r2SCAN+D3(BJ) predicts that a two-dimensional structure of GaTe (gallium telluride) has an electron affinity χ of 3.67 eV.

DFT (PBE) predicts that a two-dimensional structure of SnSb2Te4 (biaxially strained in plane by +1.5%) has an electron affinity χ of 4.50 eV.

r2SCAN meta-GGA predicts that a two-dimensional structure of HfPtSe4 (hafnium platinum selenide) has an electron affinity χ of 4.68 eV.

DFT (PBEsol) predicts that a sheet of SnS2 (+3% biaxial strain in its plane) has an electron affinity χ of 5.39 eV.

HSE06@PBE gives a sheet of PbP an electron affinity χ of 4.53 eV.

DFT (PBEsol) predicts that a two-dimensional structure of WMoS4 (tungsten molybdenum sulfide) (biaxially strained in plane by +1%) has an electron affinity χ of 4.37 eV.

HSE06+D3(BJ) gives a sheet of GaI3 (on the lattice of InI3) an electron affinity χ of 4.79 eV.

revPBE gives a sheet of Sn2GeZnO4 (remark: doubtful) an electron affinity χ of 2.21 eV.

DFT (PBE) predicts that a sheet of ScSbSeTe2 (remark: doubtful) has an electron affinity χ of 4.07 eV.

DFT (PBE) gives a two-dimensional structure of Ge2SSe an electron affinity χ of 3.35 eV.

HSE06@PBE gives a two-dimensional structure of Al4N3Cl3 (in the unit cell of Ga4N3Cl3) (remark: doubtful) an electron affinity χ of 3.09 eV.

DFT (PBEsol) gives a two-dimensional structure of MoO3 (molybdenum oxide) an electron affinity χ of 6.85 eV.